r2SCAN+rVV10 on rescaled rev-vdW-DF2 geometries run on subsurface interstitial S under the Ni-terminated δ-Ni2Si(100) surface, axes b < a < c, 1.9 S atoms/nm², most stable site 2.15 to 4.3 Å deep (remark: the same calculation in rev-vdW-DF2 missed its lab check on pure metals; a host atom moved far off its site; metastable, as a structure with a displaced host atom lies over 1 eV lower) finished: energy relative to S on the surface = 5.95 eV